PET-OMat-S+D3(BJ) (machine-learned potential) run on HfTiSnSe3S3 in Cm finished: average volume per atom = 22.4 Å3/atom
DFT (PBEsol) run on Ba-Zn compound BaZn2 in Imma, (110)-oriented surface, 4.2 Å thick finished: computed band gap = 0.00 eV
WC run on Mg-Ag-Pd-Zn compound MgAgPdZn in Pmmm finished: D(E) averaged from about 0.4 eV below to about 0.4 eV above E_F = 0.335 states/eV per atom
DFT (r2SCAN) run on Sn2GeSi3N8 in Cm, O_{N} (site 1 of 6), 1-in-16 replacement finished: cell length a = 10.04 angstrom, b = 5.854 angstrom, c-axis lattice parameter = 6.103 angstrom, average distance from the dopant site to its 4 nearest neighbors = 2.229 angstrom, relative change in volume per atom = 3.513 %
DFT (r2SCAN) run on Ti-Rh compound Ti2Rh in I4/mmm, Au_{Rh}, 1-in-9 replacement finished: cell length a = 3.065 angstrom, c-axis lattice parameter = 9.832 angstrom, average distance from the dopant site to its 8 nearest neighbors = 2.723 angstrom, relative change in volume per atom = 1.221 %
DFT (r2SCAN) run on PtSbAs(001) in P213, 12.4 Å thick finished: surface energy γ = 1.00 J m-2
vdW-DF-cx run on Ca-Ga-Al compound Ca6GaAl in I4/mmm, (100)-oriented surface, 13.1 Å thick (remark: doubtful) finished: D(E) averaged from about 0.2 eV below to about 0.2 eV above E_F = 0.896 states/eV per atom
DFT (PBEsol) run on YPd3Au4 in I4/mmm, (100) surface, 4.1 Å film (remark: doubtful) finished: D(E) averaged from about 0.2 eV below to about 0.2 eV above E_F = 0.422 states/eV per atom
r2SCAN+rVV10 run on Co2AlSi (cobalt aluminum silicide) in P21 finished: D(E) averaged from about 0.4 eV below to about 0.4 eV above E_F = 0.371 states/eV per atom, spin polarisation in the vicinity of the Fermi level = -22.70 %, largest local spin magnetic moment μ_spin = 0.649 μB
DFT (r2SCAN) run on LaAuS2 (lanthanum gold sulfide) in C2/m (remark: doubtful) finished: harmonic average of the effective mass of holes over crystal directions = 1.033 m₀
MACE-MPA-0 (machine-learned potential) run on Rb4Cu3AuO8 (rubidium copper gold oxide) in Cm finished: ΔH_f = -1.08 eV per atom
DFT-LDA run on CaPb2O2Cl2, V_{O}^× in a sheet, 35-atom host supercell finished: ionization potential (IP) = 5.08 eV
DFT (r2SCAN) run on Ca2MgTe2S in Immm finished: harmonic average of the effective mass of holes over crystal directions = 0.646 m₀, median optical transition energy = 5.540 eV
DFT (r2SCAN) run on Ca-Ag-In compound Ca2AgIn in Fm-3m, Hg_{Ag}, 1-in-8 replacement finished: D(E) averaged from about 0.4 eV below to about 0.4 eV above E_F = 0.575 states/eV per atom
r2SCAN+D3(BJ)-ATM run on Li2BaGeO4 in I-42m (remark: doubtful) finished: harmonic average of the effective mass of holes over crystal directions = 1.237 m₀
HSE12s run on Li3BrI2(010) in Imm2, 13.1 Å thick finished: computed band gap = 5.38 eV